MoCl5 on CH3-precovered Mo(110) (3.6 CH3/nm²), 1.12 nm² cell | rev-vdW-DF2 (remark: a bond is so stretched that an adsorbate may be little more than its pieces; an adsorbed state may be short-lived; it may split as it lands) | shortest bond from adsorbate Mo to surface Mo: 2.54 Å | shortest bond from adsorbate Cl to surface Mo: 2.44 Å | longest Mo-Cl bond length within the adsorbate: 2.48 Å
Mo/N-terminated β-Mo2N(001) with adsorbed MoO(NH2)Cl3 | rev-vdW-DF2 | shortest bond from adsorbate Mo to surface Mo: 2.84 Å | shortest bond from adsorbate Cl to surface Mo: 2.43 Å | shortest bond from adsorbate N to surface Mo: 2.10 Å | shortest bond from adsorbate O to surface Mo: 2.00 Å | longest Mo-Cl bond length within the adsorbate: 2.57 Å | Mo-N bond length within the adsorbate: 2.12 Å